PET-OMAD-S (machine-learned potential) predicts that AlGa$_3$O$_6$ (Cm, #8) ([100], [010] shear strain component = +0.75%) has a strain energy of 0.182 meV per atom and a shear stress τ of 0.758 GPa.

DFT (PBEsol) predicts that PbIn$_2$P$_2$ (Cmcm, #63) (+1.6% axial strain along [100] at fixed cross-section) has a strain energy of 2.284 meV per atom and a longitudinal stress in uniaxial tension (+) or compression (−) of 1.970 GPa.

DFT (PBEsol) predicts that Pb$_4$SSe$_3$ (R$\bar{3}$m, #166) (+1% uniaxial deformation along [11$\bar{2}$0]) has a strain energy of 0.487 meV per atom and a longitudinal stress in uniaxial tension (+) or compression (−) of 0.581 GPa.

DFT (PBEsol) gives kyawthuite (bismuth antimonate) (C2/c, #15) ([010], [001] shear strain component = +2.4%) a strain energy of 2.193 meV per atom and a shear stress τ of 2.238 GPa.

SevenNet-l3i5 (machine-learned potential) predicts that Al$_3$Ga$_2$InP$_6$ (Cm, #8) (-1.6% uniaxial deformation along [001]) has a strain energy of 1.196 meV per atom and a longitudinal stress in uniaxial tension (+) or compression (−) of -1.087 GPa.

PET-OMat-S (machine-learned potential) gives Ga$_8$P$_7$As (F$\bar{4}$3m, #216) (+0.75% isotropic strain within the (111) plane) a strain energy of 1.256 meV per atom and a ⟨σ$_∥$⟩ (tension positive) of 1.253 GPa.

DFT (PBE) predicts that Mg10GeBi (C2) (+2.4% biaxial strain in the (001) plane) (remark: doubtful) has a strain energy of 4.092 meV per atom.

DFT (PBEsol) gives PbTa$_2$O$_6$ (lead metatantalate) (Pnma, #62) (+1.6% uniaxial deformation along [001]) a strain energy of 1.490 meV per atom and a longitudinal stress in uniaxial tension (+) or compression (−) of 2.395 GPa.

PET-OMAD-S (machine-learned potential) predicts that In$_9$ScLu$_2$ (P$\bar{3}$m1, #164) ((11$\bar{2}$0) in-plane biaxial strain of -2.4%, no out-of-plane cell relaxation) has a strain energy of 12.51 meV per atom and a ⟨σ$_∥$⟩ (tension positive) of -3.972 GPa.

PBEsol+D3 gives In$_5$P$_3$As$_2$ (R3m, #160) (+1.5% uniaxial deformation along [0001]) a strain energy of 1.831 meV per atom and a longitudinal stress in uniaxial tension (+) or compression (−) of 1.477 GPa.

PET-OMat-S (machine-learned potential) gives Zr$_3$S$_4$ (Cmmm, #65) ((100) in-plane biaxial strain of +3%, no out-of-plane cell relaxation) a strain energy of 23.18 meV per atom and a ⟨σ$_∥$⟩ (tension positive) of 5.878 GPa.

MACE-MPA-0 (machine-learned potential) gives Ta$_3$CN$_2$ (Amm2, #38) ((001) in-plane biaxial strain of -1.5%, no out-of-plane cell relaxation) a strain energy of 11.59 meV per atom and a ⟨σ$_∥$⟩ (tension positive) of -11.35 GPa.

WC gives SrHfO3 (Imma) (-3% biaxial strain in the (001) plane) a strain energy of 24.42 meV per atom and a ⟨σ$_∥$⟩ (tension positive) of -10.07 GPa.

Tersoff (force field) predicts that Ge$_5$Si$_3$ (P3m1, #156) (+1.6% axial strain along [1$\bar{1}$00] at fixed cross-section) has a strain energy of 2.777 meV per atom and a longitudinal stress in uniaxial tension (+) or compression (−) of 2.554 GPa.

PET-OMat-S (machine-learned potential) predicts that InCuCoSb (Pmn2$_1$, #31) (-1.2% isotropic strain within the (001) plane) has a strain energy of 1.609 meV per atom and a ⟨σ$_∥$⟩ (tension positive) of -1.232 GPa.

EAM (force field) gives Co$_6$WTa (P4/mmm, #123) ((001) in-plane biaxial strain of -3.6%, no out-of-plane cell relaxation) a strain energy of 46.17 meV per atom and a ⟨σ$_∥$⟩ (tension positive) of -18.12 GPa.

PET-OMAD-S+D3(BJ) (machine-learned potential) predicts that chalcopyrite zinc tin diphosphide (+0.8% isotropic strain within the (100) plane) has a strain energy of 0.814 meV per atom and a ⟨σ$_∥$⟩ (tension positive) of 0.755 GPa.

DFT (PBE) gives Al$_5$GaN$_6$ (P31m, #157) (-2% isotropic strain within the (11$\bar{2}$0) plane) a strain energy of 10.98 meV per atom and a ⟨σ$_∥$⟩ (tension positive) of -8.143 GPa.

PET-OMat-S (machine-learned potential) gives BaMnSb2 (I4/mmm) (+1% biaxial strain in the (001) plane) a strain energy of 0.831 meV per atom and a ⟨σ$_∥$⟩ (tension positive) of 0.429 GPa.

PET-OMat-S (machine-learned potential) predicts that Pt$_6$MoNb (P$\bar{6}$m2, #187) (-1% uniaxial deformation along [0001]) has a strain energy of 1.538 meV per atom and a longitudinal stress in uniaxial tension (+) or compression (−) of -3.145 GPa.

PBE+D3(BJ) gives ZrSnAs₂I₂ (P2/m, #10) (+3% biaxial strain in the (100) plane) (remark: doubtful) a strain energy of 4.905 meV per atom.

PET-OMAD-S+D3(BJ) (machine-learned potential) predicts that Ge$_5$SiN$_8$ (R$\bar{3}$m, #166) (-3.6% uniaxial deformation along [1$\bar{1}$00]) has a strain energy of 18.47 meV per atom and a longitudinal stress in uniaxial tension (+) or compression (−) of -17.36 GPa.

DFT (PBE) gives In2Al3P2As3 (Cm) (+2.4% uniaxial strain along [001]) a strain energy of 4.896 meV per atom and a longitudinal stress in uniaxial tension (+) or compression (−) of 2.675 GPa.

DFT (PBEsol) predicts that AlSc$_3$N$_4$ (P2$_1$/m, #11) (-3.6% isotropic strain within the (001) plane) has a strain energy of 47.97 meV per atom and a ⟨σ$_∥$⟩ (tension positive) of -21.28 GPa.

DFT-LDA gives GaCsS$_2$-mC16 ((001) in-plane biaxial strain of +2.4%, no out-of-plane cell relaxation) (remark: doubtful: it includes the strain energy of another functional's geometry) a strain energy of 20.81 meV per atom.

SevenNet-l3i5 (machine-learned potential) predicts that CoB (cobalt monoboride) (Pnma, #62) (-1.2% uniaxial deformation along [100]) has a strain energy of 0.807 meV per atom and a longitudinal stress in uniaxial tension (+) or compression (−) of -2.778 GPa.

MACE-MPA-0+D3(BJ) (machine-learned potential) predicts that Zn$_5$MgO$_6$ (R3, #146) (-1.5% isotropic strain within the (10$\bar{1}$0) plane) has a strain energy of 2.884 meV per atom and a ⟨σ$_∥$⟩ (tension positive) of -2.478 GPa.

DFT (PBEsol) predicts that Sr2Hf2SiCl5 (Immm) (+1% biaxial strain in the (010) plane, other dimensions held) has a strain energy of 0.830 meV per atom and a ⟨σ$_∥$⟩ (tension positive) of 0.984 GPa.

CHGNet 0.3.0 (machine-learned potential) gives a two-dimensional crystal of VOBr (vanadium(III) oxide bromide) (uniaxially strained by +1% along a shortest lattice vector) a strain energy of 0.341 meV per atom and a σ$_{2D}$ (uniaxial, tensile positive) of 0.515 N/m.

PET-OMAD-S (machine-learned potential) gives Zn$_2$SeTe (P3m1, #156) (-2% isotropic strain within the (10$\bar{1}$0) plane) a strain energy of 6.303 meV per atom and a ⟨σ$_∥$⟩ (tension positive) of -2.040 GPa.

SevenNet-l3i5 (machine-learned potential) gives stannite Cu2CdSnS4 (I-42m) (+1.2% biaxial strain in the (001) plane) a strain energy of 1.178 meV per atom and a ⟨σ$_∥$⟩ (tension positive) of 0.719 GPa.

RPBE gives rutile stannic oxide (-1.5% isotropic strain within the (001) plane) a strain energy of 4.956 meV per atom and a ⟨σ$_∥$⟩ (tension positive) of -3.957 GPa.